Calculated properties

Q: What does r2SCAN give for Sc2Te3 in Fddd?
A: The ΔH<sub>f</sub> is -1.45 eV atom⁻¹.